Calculated properties

ordered Sn₀.₂₅Si₀.₇₅ [#115]
functional: GFN1-xTB (tight binding)
volume: 24.1 A^3/atom

ordered W₀.₅Mo₀.₅S₀.₅Se₁.₅ [#156]
functional: PBE+D3(BJ)
volume: 19.1 A^3/atom

ScGaGeSiO₇ [#1], -1% (001) biaxial strain
functional: DFT-PBEsol
wavenumber of the lowest-lying optical phonon at the Brillouin zone centre (negative if imaginary): 121.0 cm^-1
relative permittivity εr (electronic contribution, averaged over directions): 3.745
long-wavelength refractive index n∞ averaged over polarisation directions: 1.935

RbLuSe₂ [#166], [0001] axis strained uniaxially by +1.5%
functional: DFT-PBE
remark: without LO-TO splitting
maximum zone-center phonon frequency (no LO-TO splitting): 168 cm^-1

hcp Sn [P63/mmc], at 3 GPa
functional: GFN1-xTB (tight binding)
wavenumber of the lowest-lying optical phonon at the Brillouin zone centre (negative if imaginary): 92.98 cm^-1

1T-vanadium ditelluride [#164]
functional: DFT-PBEsol
ΔEf: -0.32 eV per atom

Pb₃ICl₅, 2D sheet
functional: DFT-PBEsol
average electron effective mass: 0.39 mₑ

copper tungstate [#2]
functional: DFT-PBE
distance from copper to the furthest atom in its first coordination sphere: 1.995 Å

GeSi9C2 [Cm], -3% biaxial strain in the (010) plane
functional: PET-OMAD-S (machine-learned potential)
volume: 15.8 A^3/atom

ordered Sn₀.₂₅Si₀.₂₅Ge₀.₅ [#166], +2.25% (0001) biaxial strain
functional: GFN1-xTB (tight binding)
volume: 26.4 A^3/atom

ordered PdNiGe₀.₅Si₁.₅ [#6], +2% (001) biaxial strain
functional: optB86b-vdW
average DOS within approximately ±0.2 eV of the Fermi level: 0.275 states/eV per atom

B₄AlNAs₄ [#160]
functional: DFT-r2SCAN
hole effective mass (harmonic mean over directions): 0.303 mₑ

ordered Na₀.₅Li₀.₅O₄Cl [#38], -1.2% (100) biaxial strain
functional: PBE+D3
theoretical band-gap energy: 5.36 eV

Zr₃Ge₃N₈ [#146]
functional: DFT-PBE
remark: doubtful: the cell is unstable against strain in DFT
elastic stiffness constant C11: 116.3 GPa
elastic stiffness constant C12: 118.1 GPa
elastic stiffness constant C13: 133.3 GPa
elastic stiffness constant C33: 228.4 GPa
elastic stiffness constant C44: 37.07 GPa

FeNiB₂ [#38], ε_biax = +2.4% in the (001) plane, all other strains zero
functional: DFT-PBE
average DOS within approximately ±0.2 eV of the Fermi level: 0.385 states/eV per atom
average Fermi velocity: 3.473 10⁵ m/s
spin polarization near EF: 12.30 %
maximum local spin moment: 1.289 μ_B
E(ε) − E(0): 16.19 meV/atom
mean in-plane stress (negative in compression): 12.91 GPa

Mo₃ReS₈ [#44], ε_biax = +2% in the (010) plane, all other strains zero
functional: r2SCAN+D3(BJ)
theoretical band-gap energy: 0.00 eV

ZrReS4 [P-6m2], -1% biaxial strain in the (0001) plane
functional: PBE+D3(BJ)
strain along the (0001) plane normal: 0.176 %

ordered Ga₀.₇₅Al₀.₂₅P₀.₇₅Sb₀.₂₅ [#38]
functional: DFT (LDA)
Voigt–Reuss–Hill shear modulus: 46.29 GPa
Hill-averaged Young's modulus: 115.6 GPa
νH: 0.248
Vickers hardness predicted by an empirical model: 6.990 GPa
longitudinal wave velocity of the polycrystalline aggregate: 5.662 km/s
polycrystalline shear wave velocity: 3.277 km/s

CuSnO2 [P4mm], at 2 GPa
functional: PBE+D3(BJ)
theoretical band-gap energy: 0.00 eV

B2 AuCd [Pm-3m]
functional: DFT-r2SCAN
a: 3.353 Å
ρ: 13.63 g cm⁻³
mean nearest-neighbour distance: 2.904 Å
experiment: a = 3.323 Å (high-temperature, CuZn structure); AuCd (trigonal, P31m): density = 14.02 g/cm³ (298 K, X-ray density, X-ray diffraction)

TlAlCO [P63mc]
functional: DFT-PBEsol
remark: without LO-TO splitting
maximum zone-center phonon frequency (no LO-TO splitting): 708 cm^-1

Zr₂MoN₃ [#164], -2.4% axial strain along [0001] at fixed cross-section
functional: DFT-PBEsol
average DOS within approximately ±0.2 eV of the Fermi level: 0.502 states/eV per atom
E(ε) − E(0): 9.124 meV/atom
tension-positive uniaxial stress: -10.71 GPa

SnSSe [#12], [010] axis strained uniaxially by -2%
functional: PBEsol0
theoretical Eg^dir: 2.360 eV

Cd₅ZnS₆ [#12]
functional: DFT-r2SCAN
theoretical Eg^dir: 1.028 eV

Ta2NbGe3 [P-3m1]
functional: WC
average DOS within approximately ±0.2 eV of the Fermi level: 0.661 states/eV per atom

CdZnSSe [Pmm2], +1.6% biaxial strain in the (001) plane
functional: DFT (LDA)
average electron effective mass: 0.07 mₑ

Ta₂S₅ [#139]
functional: DFT-PBEsol
volume: 33.4 A^3/atom

MnFeBr₄, 2D sheet
functional: DFT-PBEsol
E_vac − EF: 5.21 eV

CdSc₂SnO₆ [#187]
functional: MACE-MPA-0 (machine-learned potential)
K0: 111 GPa

SrCaTiSnO₆ [#82]
functional: DFT-PBEsol
average electron effective mass: 0.68 mₑ

CsCl-type AuTi
functional: DFT-PBEsol
magnetization M: 0.37 Bohr magnetons per atom

ZrSi₂O₆ [#21]
functional: DFT-PBE
average electron effective mass: 0.64 mₑ